Q: What does r2SCAN+rVV10 give for ZnCuSiPSe2 [I-42d]?
A: The shear modulus is 38 GPa and the elastic modulus (E) is 98 GPa.

Task: estimate the r2SCAN+U result for VFeSiO5 [C2/c].
Answer: shear modulus 82 GPa and elastic modulus (E) 215 GPa

Task: estimate the r2SCAN+rVV10 result for SrY2Te4 (strontium yttrium telluride) [Cmcm].
Answer: shear modulus 22 GPa and elastic modulus (E) 56 GPa

Task: estimate the DFT-r2SCAN result for AlWO4 (aluminum tungsten oxide) [Cmmm] (NSP calculation).
Answer: shear modulus 153 GPa and elastic modulus (E) 383 GPa

Q: What does DFT-r2SCAN give for BaCa2MnPHF4 [P4/nmm]?
A: The shear modulus is 38 GPa and the elastic modulus (E) is 96 GPa.

Task: estimate the DFT-r2SCAN result for Fe21Zn2Mg7O39N [P1].
Answer: shear modulus 73 GPa and elastic modulus (E) 193 GPa

Q: What does DFT-r2SCAN give for CoIr [I41/amd]?
A: The shear modulus is 128 GPa and the elastic modulus (E) is 332 GPa.

Q: What does DFT-r2SCAN give for LiAl2SiB6O16H3 [Cm]?
A: The shear modulus is 159 GPa and the elastic modulus (E) is 384 GPa.

Q: What does DFT-r2SCAN give for Na4Ni3AuF12 (sodium nickel gold fluoride) [P21/c]?
A: The shear modulus is 25 GPa and the elastic modulus (E) is 68 GPa.

Q: What does DFT-r2SCAN give for ThCr2Si2-type BaCo2As2 [I4/mmm]?
A: The shear modulus is 43 GPa and the elastic modulus (E) is 107 GPa.

Task: estimate the r2SCAN+rVV10 result for In13P11S3 [Cc].
Answer: shear modulus 28 GPa and elastic modulus (E) 72 GPa

Task: estimate the r2SCAN+U result for monoclinic trirutile Ta2CrO6.
Answer: shear modulus 83 GPa and elastic modulus (E) 213 GPa

Task: estimate the DFT-r2SCAN result for Mn3N [Amm2].
Answer: shear modulus 88 GPa and elastic modulus (E) 204 GPa

Task: estimate the r2SCAN+rVV10 result for SnGeSeS [P21/m].
Answer: shear modulus 20 GPa and elastic modulus (E) 48 GPa

Task: estimate the DFT-r2SCAN result for YSc2Bi2Te [P63/mmc].
Answer: shear modulus 37 GPa and elastic modulus (E) 92 GPa

Task: estimate the DFT-r2SCAN result for the Hf-Cr-Fe-Al compound Hf4CrFeAl6 [P-3m1].
Answer: shear modulus 98 GPa and elastic modulus (E) 233 GPa